First-principles data

At the OFR2 level, cubic CoAl2 [Fm-3m, #225] (lattice parameters set to PtAl2 values) shows an electronic DOS in a window of about ±0.2 eV centered on the Fermi energy of 0.727 states/eV per atom, a ⟨v_F⟩ of 5.094 10⁵ m/s and a largest local magnetic moment (spin contribution) of 0.009 μB. At the AM05 level, tetragonal HfNbO4 [I-4m2, #119] (under 16 GPa) shows an electronic DOS in a window of about ±0.2 eV centered on the Fermi energy of 0.537 states/eV per atom. According to LAK, L10 VPt ((001) plane strained biaxially by -2%) has an electronic DOS in a window of about ±0.2 eV centered on the Fermi energy of 0.602 states/eV per atom, a ⟨v_F⟩ of 5.137 10⁵ m/s, a strain energy of 19.28 meV atom⁻¹ and a mean biaxial stress (tension positive) of -10.81 GPa. At the LDA level, Mn5Ga [Cmmm] shows an electronic DOS in a window of about ±0.2 eV centered on the Fermi energy of 1.150 states/eV per atom, a spin polarization near the Fermi level of 38.04 % and a largest local magnetic moment (spin contribution) of 2.414 μB. According to vdW-DF2, YRuZn [P-6m2] has an electronic DOS in a window of about ±0.2 eV centered on the Fermi energy of 0.437 states/eV per atom and a ⟨v_F⟩ of 5.195 10⁵ m/s. According to WC, Ga2NP [R3m] (-1% uniaxial strain along [1-100]) has an electronic DOS in a window of about ±0.2 eV centered on the Fermi energy of 0.078 states/eV per atom. At the GGA-PBEsol level, La2AlPb [Amm2] shows an electronic DOS in a window of about ±0.2 eV centered on the Fermi energy of 1.078 states/eV per atom, a ⟨v_F⟩ of 2.194 10⁵ m/s, a G_VRH of 24.94 GPa, an E_VRH of 64.72 GPa, a Poisson's ratio (Voigt–Reuss–Hill average) of 0.297 and a polycrystalline longitudinal sound velocity of 3.519 km s⁻¹. According to GGA-PBEsol, tetragonal CaMnRhP2 [I-4m2, #119] (under uniaxial strain of -1% in the [100] direction) has an electronic DOS in a window of about ±0.2 eV centered on the Fermi energy of 0.436 states/eV per atom, a strain energy of 1.123 meV atom⁻¹ and a uniaxial stress (tension positive) of -2.396 GPa. According to BEEF-vdW, hexagonal YRuGa [P-6m2, #187] has an electronic DOS in a window of about ±0.2 eV centered on the Fermi energy of 0.706 states/eV per atom and a ⟨v_F⟩ of 4.654 10⁵ m/s. According to v2-sregTM, hexagonal Mn3N [P-6m2, #187] has an electronic DOS in a window of about ±0.2 eV centered on the Fermi energy of 0.682 states/eV per atom and a ⟨v_F⟩ of 3.322 10⁵ m/s. At the LDA level, A15 Mo3Al shows an electronic DOS in a window of about ±0.2 eV centered on the Fermi energy of 0.440 states/eV per atom. At the WC level, trigonal Hf2ZrWN4 [P3m1, #156] shows an electronic DOS in a window of about ±0.2 eV centered on the Fermi energy of 0.380 states/eV per atom. According to HISS, ZnPd5Al4 [P4/mmm] (on the lattice of MgPd5Al4) has an electronic DOS in a window of about ±0.2 eV centered on the Fermi energy of 0.261 states/eV per atom. According to WC, tetragonal KCu4S3 [P4/mmm, #123] has an electronic DOS in a window of about ±0.2 eV centered on the Fermi energy of 0.462 states/eV per atom. At the GGA-PBEsol level, tetragonal Al4Si [I4/m, #87] shows an electronic DOS in a window of about ±0.2 eV centered on the Fermi energy of 0.396 states/eV per atom, a Drude plasma energy ħω_p averaged over directions of 11.54 eV, a Drude ħω_p (ab-plane component) of 11.44 eV, a bare c-axis plasma frequency ω_p,c of 11.74 eV, an orientationally averaged ρλ figure of merit of 5.243 10⁻¹⁶ Ω m² and a (ρλ)_ab of 5.294 10⁻¹⁶ Ω m². At the HSE06 level, ScNbIn [I4mm] shows an electronic DOS in a window of about ±0.2 eV centered on the Fermi energy of 0.525 states/eV per atom and a ⟨v_F⟩ of 3.799 10⁵ m/s. At the r2SCAN+SOC level, rhombohedral TiN [R3m, #160] shows an electronic DOS in a window of about ±0.2 eV centered on the Fermi energy of 0.187 states/eV per atom and a ⟨v_F⟩ of 2.663 10⁵ m/s. According to r²SCAN, triclinic CuAl5 [P-1, #2] (lattice parameters set to AgAl5 values) has an electronic DOS in a window of about ±0.2 eV centered on the Fermi energy of 0.342 states/eV per atom. According to GGA-PBEsol, trigonal TaMoSi2C4 [P3m1, #156] (under 4 GPa) has an electronic DOS in a window of about ±0.2 eV centered on the Fermi energy of 0.417 states/eV per atom. At the r2SCAN+SOC level, tetragonal Ti2Ru3AgAl2 [P4/mmm, #123] shows an electronic DOS in a window of about ±0.2 eV centered on the Fermi energy of 0.223 states/eV per atom. According to r2SCAN+SOC, tetragonal HfZn2Ge [P4/mmm, #123] has an electronic DOS in a window of about ±0.2 eV centered on the Fermi energy of 0.321 states/eV per atom and a ⟨v_F⟩ of 7.610 10⁵ m/s. According to r²SCAN, trigonal Ga2Al2P3Bi [P3m1, #156] has an electronic DOS in a window of about ±0.2 eV centered on the Fermi energy of 0.119 states/eV per atom. According to r2SCAN+SOC, orthorhombic WHfTaC3 [Imm2, #44] has an electronic DOS in a window of about ±0.2 eV centered on the Fermi energy of 0.326 states/eV per atom. According to HSE06, rhombohedral Cr3N2 [R-3m, #166] has an electronic DOS in a window of about ±0.2 eV centered on the Fermi energy of 0.343 states/eV per atom, a spin polarization near the Fermi level of -0.49 % and a largest local magnetic moment (spin contribution) of 2.669 μB. At the HSE06 level, hexagonal TaAu3 [P6_3/mmc, #194] (lattice parameters set to TaRh3 values) (remark: doubtful: the average over energy may be far from the value at the Fermi level itself, and can even change the other way) shows an electronic DOS in a window of about ±0.2 eV centered on the Fermi energy of 0.460 states/eV per atom. According to LDA, IrPd [P-6m2] has an electronic DOS in a window of about ±0.2 eV centered on the Fermi energy of 1.633 states/eV per atom, a ⟨v_F⟩ of 2.982 10⁵ m/s, a Drude plasma energy ħω_p averaged over directions of 6.629 eV, a Drude ħω_p (ab-plane component) of 6.610 eV, a bare c-axis plasma frequency ω_p,c of 6.667 eV and an orientationally averaged ρλ figure of merit of 5.231 10⁻¹⁶ Ω m². According to BLYP, tetragonal TiAgAl5 [P4/mmm, #123] has an electronic DOS in a window of about ±0.2 eV centered on the Fermi energy of 0.406 states/eV per atom. According to LDA+SOC, orthorhombic SnGe5 [Imm2, #44] ((010) plane strained biaxially by +1.5%) has an electronic DOS in a window of about ±0.2 eV centered on the Fermi energy of 0.055 states/eV per atom. According to rev-vdW-DF2, tetragonal Ti3AgGa2 [P4/mmm, #123] has an electronic DOS in a window of about ±0.2 eV centered on the Fermi energy of 0.930 states/eV per atom. At the LDA+SOC level, WMo3N4 [Pmm2] shows an electronic DOS in a window of about ±0.2 eV centered on the Fermi energy of 0.549 states/eV per atom. According to rMS-RPBEl, rhombohedral ordered Sn0.25Ge0.75 [R3m, #160] has an electronic DOS in a window of about ±0.2 eV centered on the Fermi energy of 0.046 states/eV per atom. At the r2SCAN+SOC level, tetragonal CoPd2Ni [P4/mmm, #123] shows an electronic DOS in a window of about ±0.2 eV centered on the Fermi energy of 1.031 states/eV per atom, a largest local magnetic moment (spin contribution) of 2.190 μB and a largest orbital moment magnitude on any atom of 0.085 μB.